Simulation summary

- W4S3Se5 (P3m1): GFN1-xTB (tight binding) mean atomic volume 18 Å3/atom
- AuIn3PAs3 (Amm2), on the lattice of GaIn3PAs3: GGA-PBE density of states N(E) averaged over approximately E_F ± 0.2 eV 0.373 states/eV per atom
- Mo3ReS6Se2 (P3m1), +4.5% biaxial strain in the (0001) plane, other dimensions held: PBE+D3(BJ) mean nearest-neighbour (NN) spacing 2.444 Å, minimum first-shell coordination distance d_min of S 2.383 Å, first-shell S bond distance (max.) 2.438 Å
- YInAlN3 (P3m1): PET-OMat-S (machine-learned potential) E_f -0.8 eV per atom
- MoN (molybdenum mononitride) (P63/mmc), +1.6% uniaxial strain along [0001]: r²SCAN (remark: doubtful: the average over energy may be far from the value at the Fermi level itself, and can even change the other way) density of states N(E) averaged over approximately E_F ± 0.2 eV 0.367 states/eV per atom
- Al2PAs (P3m1), at 2 GPa: HSE06@PBE calculated E_g^dir 2.622 eV
- ScNbO4 (scandium niobate) (Cmmm), +3.6% shear strain between [100] and [001]: SCAN harmonic average of the effective mass of holes over crystal directions 2.042 m₀, E_strain 6.465 meV atom⁻¹, σ_shear 4.847 GPa
- PdNiSi2 (P21/m): DFT-LDA mean atomic volume 13 Å3/atom
- GaAl5N6 (Amm2): GGA-PBEsol mean atomic volume 10 Å3/atom
- NbWTiVO8 (Cm): MACE-MPA-0 (machine-learned potential) (remark: without LO-TO splitting) top zone-centre optical mode 791 cm⁻¹
- TiPbPBr, two-dimensional crystal: DFT-LDA density of states N(E) averaged over approximately E_F ± 0.2 eV 0.859 states/eV per atom, max. atomic spin moment m_s 0.001 μB
- CrCl3 (chromium(III) chloride), two-dimensional crystal, +3% biaxial strain in its plane: MACE-MPA-0 (machine-learned potential) lowest optical-branch frequency at the BZ center (negative for an imaginary mode) 95.10 cm⁻¹